DFT results

With RPA@r2SCAN, we obtain for orthorhombic HMgOF [No. 31] a formation energy of -2.62 eV per atom. Calculations on trigonal Al4AgCo3 [No. 156] with HSE12 yield a net magnetic moment of 0.68 μB per atom. With HSE06+D3, we obtain for CaAt2 [P-3m1] (+2% biaxial strain in the (0001) plane) a strain normal to the (0001) plane of -1.784 %. With vdW-DF-cx, we obtain for SrMoS4 [I41/amd] (+4.5% biaxial strain in the (001) plane, other dimensions held) a computed smallest direct gap of 1.265 eV. Calculations on orthorhombic CdNa2GeS4 [No. 31] with r²SCAN yield a density of 2.960 g/cm³, a mean distance to the nearest neighbour of 2.368 Å, a lattice constant a of 7.834 Å, a lattice constant b of 7.713 Å, a lattice constant c of 6.671 Å and a mean distance from the Na site to its 4 nearest neighbours of 2.730 Å. With PBEsol+DMFT, we obtain for rhombohedral Bi6FeO12 [No. 148] a largest lasting moment of a d shell in the paramagnet of 3.026 μB and a largest instantaneous moment of a d shell of 3.287 μB. Calculations on tetragonal SnAg4Sb [No. 99] with HSE yield a volume of 20.9 Å³ per atom. With GGA-PBEsol, we obtain for hexagonal CoCrMn3Ge3 [No. 182] a density of 7.957 g/cm³, a mean distance to the nearest neighbour of 2.420 Å, a lattice constant a of 7.010 Å, a lattice constant c of 4.842 Å and a mean distance from the Cr site to its 8 nearest neighbours of 2.457 Å.